Calculated properties

Formula	Case	Theory	Remark	Result
Mn atom replacing Si at the coincident-lattice interface between tetragonal WSi₂(110) and the Si-terminated (111) face of 3C-SiC	most stable site, one solute atom per 0.71 nm², matched at 4:9 surface cells, rotated by 0.2°, SiC strained by -1.7% and -2.5%	r²SCAN	an idealized interface, with no sites tried inside the SiC	distance from the Mn solute to the nearest Si atom 2.39 Å; distance from the Mn solute to the nearest W atom 2.59 Å; Bader charge of the manganese solute 0.31 e; Hirshfeld magnetic moment on the Mn solute atom 2.61 μB; Voronoi cell volume of the Mn solute 14.5 Å³
Mn substitution for Ni at the (111) TB in MnP-type NiSi	most stable site, one solute atom per 1.14 nm²	r²SCAN	-	distance from the Mn solute to the nearest Si atom 2.42 Å; distance from the Mn solute to the nearest Ni atom 2.71 Å; Bader charge of the manganese solute 0.46 e; Hirshfeld magnetic moment on the Mn solute atom 2.78 μB; Voronoi cell volume of the Mn solute 13.5 Å³